Simulation summary

Sb3 cluster on Ru(0001) (most stable of the structures adsorbed flat) was studied in r²SCAN+rVV10, where its shortest Sb-Sb distance within the cluster equals 3.36 Å, its shortest distance to a surface Ru atom equals 2.62 Å, its net Bader charge on the cluster equals 0.56 e, its net Hirshfeld spin moment on the cluster equals 0.0 μB and its adhesion energy against the free cluster frozen in this shape (positive if bound) equals 12.05 eV.
Within r²SCAN+rVV10, a 3-atom Sb cluster on W(110) (lowest heaped or upright form) is found to have a shortest Sb-Sb distance within the cluster of 2.76 Å, a shortest distance to a surface W atom of 2.66 Å, a net Bader charge on the cluster of -0.57 e, a net Hirshfeld spin moment on the cluster of 0.0 μB and an adhesion energy against the free cluster frozen in this shape (positive if bound) of 6.56 eV.